Task: estimate the r2SCAN result for CaAuIn (Pnma).
Answer: percent a-axis strain at 1% volumetric strain 0.47, Δb/b (%) per 1% ΔV/V 0.27 and Δc/c (%) per 1% ΔV/V 0.26

Task: estimate the r2SCAN+rVV10 result for Cu2MnSiTe4 (I-42m, no. 121).
Answer: percent a-axis strain at 1% volumetric strain 0.32 and Δc/c (%) per 1% ΔV/V 0.36

Q: What does r2SCAN+rVV10 give for PbS (Cmcm)?
A: The percent a-axis strain at 1% volumetric strain is 0.28, the Δb/b (%) per 1% ΔV/V is 0.58 and the Δc/c (%) per 1% ΔV/V is 0.14.